{"formula": "amorphous InGaZnO4 cooled from the melt at 270 K/ps", "case": "O atom (neighbours Ga at 1.85 Å (which has 4 O), Ga at 1.90 Å (4 O), Ga at 1.98 Å (5 O)), defect-free, quenched sample 6, 1 eV broadening, energy scale calibrated to ZnO's measured peak", "xc": "r2SCAN with a full core hole", "remark": "not checked against measurements; a learned potential made the glass", "peak absorption cross section at the oxygen K edge (1st peak out of 4) [Mb]": 1.24, "oxygen K-edge photoabsorption cross section at peak 2 of 4 [Mb]": 1.12, "maximum cross-section of the 3rd of 4 peaks in the O K-edge absorption spectrum [Mb]": 0.86, "O K-edge NEXAFS peak height (absolute cross section, 4th of 4 peaks) [Mb]": 0.38}